Calculated properties

Within DFT (r2SCAN), orthorhombic S$_{2}$Sc$_{2}$Se (space group Immm) is found to have a formation enthalpy of -2.1 eV per atom.
Within DFT (r2SCAN), trigonal AgAuTe$_{2}$ (space group P3m1) is found to have a formation enthalpy of 0.1 eV per atom.
Within PET-MAD-S 1.6 (machine-learned potential), TiSn3S6Se2 (space group R-3m) is found to have a formation enthalpy of -0.7 eV per atom.
Within rVV10, tetragonal Pd$_{2}$TiZn$_{3}$ (space group P4mm) (remark: doubtful: it includes the strain energy of another functional's geometry) is found to have a formation enthalpy of -0.4 eV per atom.
monoclinic GeZn$_{5}$ (space group C2/m) was studied in vdW-DF3-opt1 (remark: doubtful: it includes the strain energy of another functional's geometry), where its formation enthalpy equals 0.1 eV per atom.
Within r²SCAN+D4, rhombohedral Sb$_{4}$Se$_{3}$ (space group R$\bar{3}$m) is found to have a formation enthalpy of -0.2 eV per atom.
Within DFT (r2SCAN), tetragonal AsIn$_{3}$Sb$_{2}$ (space group I$\bar{4}$m2) is found to have a formation enthalpy of -0.3 eV per atom.
Within MACE-MPA-0 (machine-learned potential), Li4Sr3SnPbN6 (space group Cm) is found to have a formation enthalpy of -0.4 eV per atom.
tetragonal ordered HgS$_{0.5}$Se$_{0.25}$Te$_{0.25}$ (space group I$\bar{4}$) was studied in PET-MAD-S 1.6 (machine-learned potential), where its formation enthalpy equals -0.2 eV per atom.
Within DFT-PBEsol, rhombohedral CGe$_{8}$Sn (space group R3m) is found to have a formation enthalpy of 0.3 eV per atom.
Within MACE-MPA-0 (machine-learned potential), tetragonal CuMn$_{3}$N (space group P$\bar{4}$m2) (remark: doubtful) is found to have a formation enthalpy of -0.2 eV per atom.
Within DFT-PBEsol, W2MoC2Si (space group Cm) is found to have a formation enthalpy of 0.1 eV per atom.
Within DFT (r2SCAN), ZnY2ScN (space group P4/mmm) is found to have a formation enthalpy of -1.0 eV per atom.
Within DFT-PBEsol, TiTa2Nb3N6 (space group P3m1) is found to have a formation enthalpy of -1.4 eV per atom.
tetragonal AlIr$_{2}$Mn (space group P4/mmm) was studied in BLYP, where its formation enthalpy equals -0.6 eV per atom.
Within PBEsol+D3, monoclinic ordered RbSi$_{0.5}$Ge$_{0.5}$H$_{3}$ (space group Pm) is found to have a formation enthalpy of -0.2 eV per atom.
hexagonal AgBaSn (space group P$\bar{6}$m2) was studied in DFT-PBEsol, where its formation enthalpy equals -0.5 eV per atom.
Within DFT (LDA), CaLa3Al8 (space group P3m1) (remark: doubtful: it includes the strain energy of another functional's geometry) is found to have a formation enthalpy of -0.4 eV per atom.
orthorhombic PSSe$_{2}$Tl (space group Immm) was studied in DFT-PBEsol, where its formation enthalpy equals -0.2 eV per atom.
Within DFT-PBEsol, orthorhombic MoV (space group Cmmm) is found to have a formation enthalpy of -0.1 eV per atom.
rhombohedral Be$_{3}$CdS$_{3}$Se (space group R3m) was studied in DFT (LDA), where its formation enthalpy equals -0.9 eV per atom.
Within OFR2, orthorhombic AlCuPtRu (space group Pmmm) is found to have a formation enthalpy of -0.4 eV per atom.
In2Ga4PAs5 (space group Pmm2) was studied in r²SCAN+rVV10 (remark: doubtful: it includes the strain energy of another functional's geometry), where its formation enthalpy equals -0.4 eV per atom.
tetragonal CoHfP$_{2}$Ru (space group I$\bar{4}$m2) was studied in hybrid DFT (HSE06) (remark: doubtful: it includes the strain energy of another functional's geometry), where its formation enthalpy equals -0.8 eV per atom.
Within DFT (r2SCAN), BePb2SSe2 (space group P-3m1) is found to have a formation enthalpy of -0.5 eV per atom.
monoclinic ordered In$_{0.25}$Ga$_{0.75}$P$_{0.75}$Sb$_{0.25}$ (space group Pm) was studied in PBEsol+D3(BJ) (remark: doubtful: it includes the strain energy of another functional's geometry), where its formation enthalpy equals -0.2 eV per atom.
monoclinic As$_{2}$In$_{3}$PTe$_{3}$Zn$_{3}$ (space group Cm) was studied in MACE-MPA-0+D3(BJ) (machine-learned potential), where its formation enthalpy equals -0.3 eV per atom.
triclinic AlGaS$_{2}$SeTeZn (space group P1) was studied in vdW-DF3-opt2, where its formation enthalpy equals -0.7 eV per atom.
Within DFT (LDA), monoclinic CdCo$_{6}$In$_{2}$Sc$_{3}$ (space group C2/m) (remark: doubtful: it includes the strain energy of another functional's geometry) is found to have a formation enthalpy of -0.2 eV per atom.
Within DFT-PBEsol, trigonal AuRhSn$_{2}$ (space group P$\bar{3}$m1) is found to have a formation enthalpy of -0.4 eV per atom.
Within r²SCAN+D3(BJ), rhombohedral HfTe$_{6}$TiZr (space group R3) is found to have a formation enthalpy of -0.9 eV per atom.
TaPd6Sn (space group P4/mmm) was studied in DFT-PBEsol, where its formation enthalpy equals -0.5 eV per atom.